Simulation summary

ωB97M-V/SMD//B3LYP-D4 with no outer waters run on [WO(C₆H₄O₂)₂(OH)]⁻ anion in water, distorted octahedral, singlet, ligand bound by 4 phenolic O; ligand, in any protonation state: catecholate finished: intrinsic atomic orbital charge on W = 2.09 e, mean intrinsic atomic orbital charge per catecholate ligand = -1.02 e, intrinsic atomic orbital charge on the oxo ligand = -0.67 e, intrinsic atomic orbital charge on the hydroxide ligand = -0.38 e, intrinsic atomic orbital charge on the most positive H = 0.415 e